When the Sc4GeTe4(31-2) surface [C2/m] (top layer Sc, then Sc2GeTe4) is calculated with r2SCAN+rVV10, the tensile surface stress averaged over directions is 1.0 N/m. We ran DFT-HSE06 on B replacing Si adjacent to Zr replacing Si in α-quartz SiO2 [P3221] (remark: the host may rearrange around B_Si–Zr_Si(+1)) and found that its transition level above valence band (+1/0) is 0.36 eV and its transition level below conduction band (+1/0) is 7.42 eV.